Calculated properties

## V₅PtC₂ (#71)
AM05 results
remark: doubtful: it includes the strain energy of another functional's geometry
formation enthalpy: -0.5 eV atom⁻¹

## CsRb₃Pd₂H₈ (#81)
SevenNet-l3i5 (machine-learned potential) results
formation enthalpy: -0.3 eV atom⁻¹

## BeHgS₂ (#31)
PET-OMat-S (machine-learned potential) results
formation enthalpy: -0.5 eV atom⁻¹

## LaRhGa₄Si₂ (#123)
BEEF-vdW results
formation enthalpy: -0.5 eV atom⁻¹

## CdHg2S3 (Cc)
MACE-MPA-0+D3(BJ) (machine-learned potential) results
formation enthalpy: -0.4 eV atom⁻¹

## SrS₂O₆ (#146)
rVV10 results
formation enthalpy: -1.8 eV atom⁻¹

## Au₃InBi₂ (#63)
DFT (r2SCAN) results
formation enthalpy: -0.1 eV atom⁻¹

## ScSbSe₂Te (#8), 2D sheet, 1 layer
PET-OMat-S+D3(BJ) (machine-learned potential) results
formation enthalpy: -0.8 eV atom⁻¹